Compound, Space group, Case, Functional, Remark, Result
3C-SiC, -, "Al substituting for Si (AlSi), [defect] = 1×10²⁰ cm⁻³, q = -1, ignoring scattering from mobile carriers", PBEsol (partly with r2SCAN force constants) + T-matrix and Boltzmann transport, the same calculation in r2SCAN missed its lab check on dopants that give free carriers; the defect's scattering is probably a little low, average inverse phonon lifetime due to defects at 2 THz 0.014 ns⁻¹; average inverse phonon lifetime due to defects at 3 THz 0.067 ns⁻¹; average inverse phonon lifetime due to defects at 4 THz 0.24 ns⁻¹; average inverse phonon lifetime due to defects at 6 THz 2.5 ns⁻¹; average inverse phonon lifetime due to defects at 8 THz 18 ns⁻¹; average inverse phonon lifetime due to defects at 12 THz 16 ns⁻¹
wurtzite AlN, P63mc, "Ir on Al's site, charge +2, no free-carrier scattering, 1e20 defects/cm³", PBEsol (partly with r2SCAN force constants) + T-matrix and Boltzmann transport, "the same calculation in r2SCAN missed its lab check on dopants that give free carriers; the defect's scattering is probably a little low; from a small supercell, whose images affect the defect strongly", average inverse phonon lifetime due to defects at 2 THz 190 ns⁻¹; average inverse phonon lifetime due to defects at 3 THz 330 ns⁻¹; average inverse phonon lifetime due to defects at 4 THz 180 ns⁻¹; average inverse phonon lifetime due to defects at 6 THz 81 ns⁻¹; average inverse phonon lifetime due to defects at 8 THz 120 ns⁻¹; average inverse phonon lifetime due to defects at 12 THz 160 ns⁻¹
zinc-blende GeSi, F-43m, "N on Ge's site, ordered model, neutral, 1 unpaired electron, N relaxed off the site, 1e20 defects/cm³", PBEsol (partly with r2SCAN force constants) + T-matrix and Boltzmann transport, "the same calculation in r2SCAN missed its lab check; leaves out scattering by the defect's spin or reorientation; from a small supercell, whose images affect the defect strongly; the real, disordered material conducts heat much less well", average inverse phonon lifetime due to defects at 0.5 THz 0.055 ns⁻¹; average inverse phonon lifetime due to defects at 1 THz 1.0 ns⁻¹; average inverse phonon lifetime due to defects at 1.5 THz 7.2 ns⁻¹; average inverse phonon lifetime due to defects at 2 THz 54 ns⁻¹; average inverse phonon lifetime due to defects at 3 THz 95 ns⁻¹; average inverse phonon lifetime due to defects at 4 THz 97 ns⁻¹
diamond (C), -, "Mg at an interstitial site (Mg_i), [defect] = 1×10²⁰ cm⁻³, q = +2, ignoring scattering from mobile carriers", PBEsol (partly with r2SCAN force constants) + T-matrix and Boltzmann transport, "the same calculation in r2SCAN missed its lab check on dopants that give free carriers; from a small supercell, whose images affect the defect strongly", average inverse phonon lifetime due to defects at 4 THz 1.5 ns⁻¹; average inverse phonon lifetime due to defects at 6 THz 11 ns⁻¹; average inverse phonon lifetime due to defects at 8 THz 65 ns⁻¹; average inverse phonon lifetime due to defects at 12 THz 340 ns⁻¹; average inverse phonon lifetime due to defects at 16 THz 170 ns⁻¹; average inverse phonon lifetime due to defects at 24 THz 250 ns⁻¹
corundum (Al2O3), -, "Na at an interstitial site (Na_i), [defect] = 1×10²⁰ cm⁻³, q = +1, ignoring scattering from mobile carriers", PBEsol (partly with r2SCAN force constants) + T-matrix and Boltzmann transport, the same calculation in r2SCAN missed its lab check on dopants that give free carriers; the defect's scattering is probably a little low, average inverse phonon lifetime due to defects at 2 THz 0.34 ns⁻¹; average inverse phonon lifetime due to defects at 3 THz 1.8 ns⁻¹; average inverse phonon lifetime due to defects at 4 THz 6.0 ns⁻¹; average inverse phonon lifetime due to defects at 6 THz 69 ns⁻¹; average inverse phonon lifetime due to defects at 8 THz 130 ns⁻¹; average inverse phonon lifetime due to defects at 12 THz 160 ns⁻¹